## MoO2Cl2 on p(2×1)-O/Mo(110), 0.5 ML O in threefold hollows, molecular adsorbate, areal density 0.89 nm⁻²
rev-vdW-DF2 results
remark: not checked against measurements; partly dissociated, with a bond stretched by over 18%
adsorption energy, defined as E(adsorbate/surface) − E(surface) − E(free adsorbate): -2.13 eV